DFT results

| compound | space group | theory | remark | net magnetization [μ_B/atom] |
|---|---|---|---|---|
| KCu₂Se₂ | I4/mmm | rev-vdW-DF2 | - | 0.00 |
| Lu₄Zn₁₅ | C2/m | DFT (r2SCAN) | - | 0.00 |
| Yb₂InGe₂ | P4/mbm | DFT (r2SCAN) | - | 0.00 |
| Ba2CrRuO6 | P63mc | DFT (r2SCAN) | - | 0.40 |
| Sc₆ZnGa | P6̄m2 | DFT (r2SCAN) | - | 0.34 |
| MoF₃ | Pnma | DFT (r2SCAN) | - | 0.00 |
| KB2H7 | C2 | DFT (r2SCAN) | - | 0.00 |
| BaPtSi3 | I4mm | DFT (r2SCAN) | - | 0.00 |
| CuCd₂GaTe₄ | I4̄2m | r²SCAN+rVV10 | - | 0.00 |
| Ba₂Co₃O₈ | P1̄ | r²SCAN+U | the magnetic order is undecided | 0.23 |
| RaGa₂Te₄ | I4̄ | r²SCAN+rVV10 | - | 0.00 |
| Rb₂NaMn₃F₁₂ | P1̄ | r²SCAN+U | the magnetic order is undecided | 0.67 |